DFT results

When CsS₅Se₄ in P1̄ is calculated with r2SCAN+rVV10, the elastic shear modulus is 5 GPa and the Young's modulus is 12 GPa.
When LaNi7Pt24 in Pm-3m is calculated with DFT-r2SCAN, the atomic volume is 15.0 Å³ per atom.